1. orthorhombic perovskite LaGaO3: r2SCAN+rVV10 formation energy from the elements -3.04 eV/atom
2. NiAlF7 (space group #14): r2SCAN formation energy from the elements -2.57 eV/atom
3. NaLaSe2 (space group #166): r2SCAN+rVV10 formation energy from the elements -2.01 eV/atom
4. CoNiPt2 (space group #139): r2SCAN formation energy from the elements -0.14 eV/atom
5. Si7C7F (space group #164): r2SCAN+rVV10 formation energy from the elements -0.53 eV/atom
6. Sc5ZrGe3Se3 (space group #8): HSE06 formation energy from the elements -1.34 eV/atom
7. TiAl2Ge (space group #139): r2SCAN formation energy from the elements -0.38 eV/atom
8. La6Sc4Ga3Al2BO24 (space group I-4): HSE06 formation energy from the elements -3.23 eV/atom